First-principles data

Compound & System & Method & Remark & E_act vs. separately adsorbed reactants [eV] \\
\hline
reaction between adsorbed cyclopentadienyl and an adsorbed oxygen atom on rhodium (211) giving cyclo[CCHCHCHCH] and OH (both adsorbed) & - & r2SCAN+rVV10//rev-vdW-DF2 & the same calculation in rev-vdW-DF2 missed its lab check; the slab's lower magnetic state isn't used & 1.21 \\
the reaction Ru(acac)* + O* → Ru* + CH3C(O)2CHC(CH3)O* on Ru(0001) & acac: acetylacetonate & r2SCAN+rVV10//rev-vdW-DF2 & the same calculation in rev-vdW-DF2 missed its lab check; the saddle is only one stage's, and another may be higher; DFT didn't follow the whole path & 1.74 \\
elementary step (CH3)3CNH2* + O* → (CH3)3CNH* + OH* on Mo(110) & - & rev-vdW-DF2 & this method missed its lab check; a lower minimum lies just before the saddle & 0.91 \\
step Ir(CH2CHCHCH2)* + O* ⟶ CH2CHCHCH2O* + Ir* on the Ir(211) slab & - & r2SCAN+rVV10//rev-vdW-DF2 & the same calculation in rev-vdW-DF2 missed its lab check; the saddle is only one stage's, and another may be higher; a much lower path may exist; DFT didn't follow the whole path & 3.03 \\
reaction TiCpCl2* + AlH(CH3)2Cl* → Ti(CH3)CpCl2* + AlH(CH3)Cl* on Al-terminated γ-TiAl(110) & - & r2SCAN+rVV10//rev-vdW-DF2 & the same calculation in rev-vdW-DF2 missed its lab check; the energy of spin polarization is rev-vdW-DF2's; a bond is so stretched that an adsorbate may be little more than its pieces; the barrier may be far too high, as the path may not begin at the reactant's lowest pose; only an estimate, as no saddle converged; the slab's lower magnetic state isn't used; further bonds break past the saddle & 1.40 \\